Simulation summary

Within r²SCAN+rVV10, initially clean Rh(111) after adsorption of 8.0 S atoms per nm² (0.75 nm² cell) (remark: from a provisional projection; r2SCAN+rVV10's magnetism here may be an artefact) is found to have an avg. ICOHP (Rh–Rh back bonds, intact), before modification, surface Rh binding 1 added S of -1.27 eV and a mean ICOHP of remaining rhodium–rhodium back bonds after the modification at surface Rh attached to 1 added S of -1.16 eV.